DFT results

amorphous InGaZnO₄, In atom (bonded to 5 O; 3.25 Å from the defect) at interstitial H (charge -1; as a hydroxyl; nearest metals Ga at 2.4 Å, In at 2.6 Å, Ga at 2.7 Å, Zn at 2.8 Å and In at 3.3 Å); DFT (r2SCAN) (remark: such values missed their lab check, which had only other elements; a learned potential made the glass; it may ionize in a larger cell; metals trap two of the electrons, and in HSE06 such forms are almost never as stable as charge +1); ¹¹⁵In C_Q 142 MHz; ηQ 0.20